{"compound": "Cs2Co3NbS4", "space_group": "C222", "method": "r2SCAN meta-GGA", "ΔHf [eV atom⁻¹]": -0.84}
{"compound": "calcium-ferrite-type CaCo2O4", "method": "r²SCAN+rVV10", "V/N [Å³/atom]": 9.2}
{"compound": "Mo4ReSi3", "space_group": "I4/mcm", "method": "r2SCAN meta-GGA", "ΔHf [eV atom⁻¹]": -0.36}
{"compound": "Ca2Y", "space_group": "P-3m1", "method": "r2SCAN meta-GGA", "shear modulus μ [GPa]": 11, "modulus of elasticity [GPa]": 29}